First-principles data

With HSE06 hybrid DFT, we obtain for wz-AlN:B,Lu with 16.7% B and 16.7% Lu as percentages of all cation sites (zero stress, one Al32B8Lu8N48 special quasirandom structure (SQS), single-domain) (remark: not checked against measurements) an elastic constant C11 of 303 GPa, an elastic constant C12 of 133 GPa, an elastic constant C13 of 116 GPa, an elastic constant C33 of 272 GPa and an elastic constant C44 of 103 GPa.
With B2GP-PLYP-D3(BJ)//ωB97X-D3(BJ), we obtain for gaseous BMe2Br (name: bromodimethylborane) (remark: not checked against measurements; the ion is at best metastable) an adiabatic electron affinity of -0.27 eV and an anion vertical detachment energy of 0.63 eV.
Calculations on the (V_N–V_Ga) defect complex in wurtzite GaN in #186 (total magnetic moment 1 μB for q = +3 and 2 μB for q = +2) with HISS (remark: the spin is unsure; may be a broken-symmetry spin state; the carrier changes its orbital on the way; such barriers missed their lab check, and real ones can be far lower) yield a classical capture barrier from the configuration-coordinate curves (hole capture at charge +2) of 0.00 eV and a Marcus capture barrier (hole capture at charge +2) of 0.00 eV.
With HSE06 hybrid DFT, we obtain for the Bi_Si defect in α-Si3N4 (6c Wyckoff site, 4 N neighbors at an average of 1.74 Å, chemical potentials referenced to the elemental phases (Δμi = 0)) (remark: not checked against measurements) a formation energy with Fermi level in mid gap of 7.36 eV, a most stable charge with Fermi level in mid gap of -1 e, a formation energy with Fermi level at valence band top (charge +1) of 6.12 eV, a formation energy with Fermi level at valence band top (charge -1) of 10.43 eV and a formation energy with Fermi level at valence band top (charge -3) of 21.14 eV.
With r²SCAN + T-matrix and Boltzmann transport, we obtain for the Au_Si defect in zinc-blende Ge0.5Si0.5 (ordered host, 1×10²⁰ defects per cm³ in charge state -1, excluding free-carrier scattering) (remark: this method missed its lab check on dopants that give free carriers; rough, as its electronic state depends on the k-points; the real, disordered material conducts heat much less well; sensitive to a small gap between the defect's levels) a mean phonon-defect scattering rate from the mass change alone (0.5 THz) of 0.057 ns⁻¹, a mean phonon-defect scattering rate from the mass change alone (1 THz) of 1.3 ns⁻¹, a mean phonon-defect scattering rate from the mass change alone (1.5 THz) of 14 ns⁻¹, a mean phonon-defect scattering rate from the mass change alone (2 THz) of 190 ns⁻¹, a mean phonon-defect scattering rate from the mass change alone (3 THz) of 55 ns⁻¹ and a mean phonon-defect scattering rate from the mass change alone (4 THz) of 38 ns⁻¹.
With transition-state theory on ωB97M(2)//PBE0-D3(BJ), we obtain for the gas-phase reaction SiCl3(NHiPr) → SiHCl3 + HN=CMe2 (remark: not checked against measurements) a log10 of the high-pressure rate constant in s⁻¹ (200 °C) of -19.1, a log10 of the high-pressure rate constant in s⁻¹ (300 °C) of -13.5 and a log10 of the high-pressure rate constant in s⁻¹ (400 °C) of -9.5.
With r²SCAN on HSE06 geometries, we obtain for a vacancy of Al next to interstitial H in wurtzite AlN in P63mc (charge 0, spin 1, about Cs symmetry) a net spin on all the Al atoms of 0.00 electrons, a net spin on all the H atoms of 0.01 electrons and a net spin on all the N atoms of 1.99 electrons.
With r²SCAN with HSE06 band edges, we obtain for Ga on Mg's site in rutile MgF2 in P42/mnm (remark: a further charge may be stable; this method missed its lab check) a highest stable charge of 1 e and a lowest stable charge of -1 e.